First-principles data

[MACE-MPA-0 (machine-learned potential)] Ta₂CoRu₅ (space group No. 139), at a pressure of 6 GPa: average volume per atom = 14.2 A^3/atom
[DFT (r2SCAN)] Hf₂TaCN (space group No. 160), at the lattice parameters of Hf₂ZrCN: product of resistivity and electron mean free path along the c direction = 18.92 10⁻¹⁶ Ω m²
[optB88-vdW] RbKAuAs (space group P21/m): electron effective mass m* = 0.34 m₀
[DFT (PBEsol)] Cs₂MoOBr₅ (space group No. 107), -3% (001) biaxial strain: largest local magnetic moment (spin contribution) = 0.431 μ_B, elastic strain energy = 3.444 meV/atom, mean in-plane stress σ∥ (positive = tensile) = -0.618 GPa
[PET-OMat-S (machine-learned potential)] β-BaZrF₆, +1.5% (001) biaxial strain: elastic strain energy = 2.316 meV/atom, mean in-plane stress σ∥ (positive = tensile) = 1.598 GPa
[DFT (r2SCAN)] RbPdO₆Br (space group No. 149), at the lattice parameters of CsPdO₆Br: mean distance to the closest neighbouring atom = 1.965 angstrom, average distance from the Rb site to its 6 nearest neighbors = 3.005 angstrom
[SevenNet-0 (machine-learned potential)] ScAu2Ga4 (space group R-3m) (remark: doubtful: it relaxed to a cell whose proportions differ from the given one's by over 8%): average volume per atom = 18.5 A^3/atom
[DFT (PBEsol)] AuCuGa₂O₄ (space group No. 187) (remark: without LO-TO splitting): maximum zone-center phonon frequency (no LO-TO splitting) = 726 1/cm
[DFT (PBEsol)] BaSrCa₂Li (space group No. 123): compression modulus = 13 GPa
[hybrid DFT (HSE06)] Cd5S2Se2Te (space group R3m): E_f = -0.56 eV/atom
[LAK] ZrPdSi (space group No. 62) (remark: doubtful: it includes the strain energy of another functional's geometry): E_f = -0.92 eV/atom
[DD-r2SCANH] TaNbCo₂Si₂ (space group No. 115): computed bandgap energy = 1.45 eV
[DFT (LDA)] Fe3PdC (space group Pm-3m): net magnetic moment μ = 1.26 μB/atom
[DFT (r2SCAN)] ZrGaSe (space group P4/nmm) (remark: without LO-TO splitting): maximum zone-center phonon frequency (no LO-TO splitting) = 225 1/cm
[r2SCAN+D3(BJ)] YSbO₄ (space group No. 14): average volume per atom = 12.9 A^3/atom
[DFT (PBEsol)] Ti₂PtNiSi₂ (space group No. 31): compression modulus = 196 GPa
[hybrid DFT (HSE06)] RbCaSbI6 (space group P312), +1.5% biaxial strain in the (0001) plane (remark: without LO-TO splitting): maximum zone-center phonon frequency (no LO-TO splitting) = 178 1/cm
[r2SCAN+D3(BJ)-ATM] MgSc₂HfO₆ (space group No. 148): average volume per atom = 12.0 A^3/atom
[TPSS] HfNbGe₂ (space group No. 166): DOS within ~0.2 eV of EF = 0.561 states/eV per atom, mean Fermi speed = 4.035 10⁵ m/s
[DFT (r2SCAN)] VMoPtNi (space group No. 47): average volume per atom = 13.4 A^3/atom
[PET-OMat-S (machine-learned potential)] GeHfO₃ (space group No. 11): lowest optical-branch frequency at the BZ center (negative for an imaginary mode) = 61.61 1/cm
[TASK] rock-salt AlP: DOS within ~0.2 eV of EF = 0.186 states/eV per atom, mean Fermi speed = 5.521 10⁵ m/s
[DFT (PBEsol)] BaMg₂AgAu (space group No. 107): compression modulus = 46 GPa
[DFT (PBEsol)] Y₃PdZn₃Si₂ (space group No. 189): lowest optical-branch frequency at the BZ center (negative for an imaginary mode) = 110.0 1/cm, phonon-limited basal-plane resistivity at 300 K = 49.94 uOhm cm, phonon contribution to the c-axis resistivity at 300 K = 52.24 uOhm cm, electron-phonon coupling strength λ = 0.386, electronic MFP λe (T = 300 K) = 4.750 nm